We ran r2SCAN on MgHgZnS3 (Pmm2) and found that its lowest zone-center optical phonon frequency (negative if imaginary) is 23.06 cm⁻¹, its Tr(κL)/3 at room temperature is 2.547 W/(m·K) and its mean phonon thermal conductivity κph at room temperature, excluding phonon-isotope scattering is 2.625 W/(m·K).

When HfMo2N (Cmmm) is calculated with HSE06, the lowest zone-center optical phonon frequency (negative if imaginary) is 99.45 cm⁻¹.